DFT results

1. cubic Pt<sub>2</sub>Pb [Fd-3m]: r2SCAN ΔH<sub>f</sub> -0.16 eV/atom
2. Na2Hg3S4 [P-1]: r2SCAN+rVV10 ΔH<sub>f</sub> -0.57 eV/atom
3. triclinic S<sub>4</sub>O<sub>5</sub>F<sub>8</sub> [P1]: r2SCAN+D4 ΔH<sub>f</sub> -1.57 eV/atom
4. Cs3GdSe3 [P63/m]: r2SCAN+rVV10 ΔH<sub>f</sub> -1.41 eV/atom
5. tetragonal NdCu2Ga2 [#139]: r2SCAN ΔH<sub>f</sub> -0.45 eV/atom
6. tetragonal Na<sub>2</sub>SnSiS<sub>4</sub> [I-42m]: r2SCAN ΔH<sub>f</sub> -0.93 eV/atom
7. tetragonal Cs<sub>4</sub>FeO<sub>4</sub> [P4<sub>2</sub>/n]: PBE ΔH<sub>f</sub> -1.32 eV/atom
8. cubic Li<sub>12</sub>LaMg<sub>16</sub> [I-43m]: r2SCAN ΔH<sub>f</sub> 0.00 eV/atom
9. cubic Si<sub>3</sub>As<sub>4</sub> [P-43m]: r2SCAN ΔH<sub>f</sub> -0.05 eV/atom
10. cubic CoBe<sub>4</sub>Si [F-43m]: r2SCAN ΔH<sub>f</sub> -0.15 eV/atom
11. cubic WCr<sub>6</sub>Pt [Pm-3], no spin: r2SCAN ΔH<sub>f</sub> 0.30 eV/atom
12. trigonal NaLu<sub>3</sub>MnF<sub>12</sub> [P3]: r2SCAN ΔH<sub>f</sub> -3.96 eV/atom
13. cubic Ti<sub>2</sub>Rh<sub>6</sub>B [Fm-3m]: PBE ΔH<sub>f</sub> -0.69 eV/atom
14. cubic Ba<sub>2</sub>NiOsO<sub>6</sub> [Fm-3m]: r2SCAN+U ΔH<sub>f</sub> -2.15 eV/atom
15. tetragonal YPt<sub>4</sub>Al<sub>4</sub> [P4/nmm]: r2SCAN ΔH<sub>f</sub> -1.12 eV/atom
16. tetragonal PaB<sub>2</sub>O<sub>5</sub> [I4<sub>1</sub>/amd]: r2SCAN ΔH<sub>f</sub> -3.02 eV/atom
17. CsCoTiO4 [Pmmn]: r2SCAN+rVV10 ΔH<sub>f</sub> -2.36 eV/atom
18. SrAs2O6 [P-31m]: r2SCAN+rVV10 ΔH<sub>f</sub> -2.00 eV/atom
19. MnFeO4 [Pmn21]: r2SCAN+U ΔH<sub>f</sub> -1.50 eV/atom
20. monoclinic Ni<sub>2</sub>VO<sub>4</sub> [P2/m]: r2SCAN+rVV10 ΔH<sub>f</sub> -1.70 eV/atom
21. tetragonal FeGaN<sub>2</sub> [I-42d]: r2SCAN ΔH<sub>f</sub> -0.34 eV/atom
22. monoclinic Bi<sub>2</sub>MnFeO<sub>6</sub> [Pm]: r2SCAN+U+rVV10 ΔH<sub>f</sub> -1.58 eV/atom
23. orthorhombic Ba<sub>4</sub>Fe<sub>4</sub>O<sub>11</sub> [Amm2]: r2SCAN ΔH<sub>f</sub> -2.29 eV/atom
24. monoclinic CsAgCu<sub>2</sub>Te<sub>2</sub> [C2/m]: r2SCAN+rVV10 ΔH<sub>f</sub> -0.43 eV/atom
25. monoclinic NaHg<sub>2</sub>O<sub>2</sub>Br [C2/c]: r2SCAN+rVV10 ΔH<sub>f</sub> -0.92 eV/atom
26. orthorhombic ThGeTe [Pnma]: r2SCAN ΔH<sub>f</sub> -1.10 eV/atom
27. AlVO4 [C2/m]: r2SCAN ΔH<sub>f</sub> -2.85 eV/atom
28. CsHgInF6 [Pmmm]: r2SCAN ΔH<sub>f</sub> -2.44 eV/atom
29. orthorhombic Pt<sub>2</sub>Zn<sub>3</sub>Al [Cmmm]: r2SCAN ΔH<sub>f</sub> -0.57 eV/atom
30. orthorhombic SrNiPt<sub>4</sub>Sb<sub>3</sub> [Cmcm]: r2SCAN ΔH<sub>f</sub> -0.54 eV/atom
31. monoclinic TlHgO<sub>2</sub>Cl [C2/m]: HSE06 ΔH<sub>f</sub> -0.48 eV/atom
32. monoclinic NaMnSnS<sub>4</sub> [P2/m]: PBE ΔH<sub>f</sub> -0.65 eV/atom